## Hf3O8V2 in P2/m
r2SCAN results
magnetic moment per atom: 0.00 μB per atom